Calculated properties

* CuPt-ordered In0.5Ga0.5Sb in R3m, -2.25% equibiaxial strain in (0001), other strain components zero: PET-OMat-S (machine-learned potential) lowest zone-center optical phonon frequency (negative if imaginary) 29.59 cm-1
* germanium selenide, freestanding sheet: PBE lowest zone-center optical phonon frequency (negative if imaginary) 73.71 cm-1
* rock-salt titanium nitride, +1.2% biaxial strain parallel to (001): GFN1-xTB (tight binding) lowest zone-center optical phonon frequency (negative if imaginary) 252.8 cm-1
* rhombohedral TaNbCSi in R3m: MACE-MPA-0 (machine-learned potential) lowest zone-center optical phonon frequency (negative if imaginary) 113.5 cm-1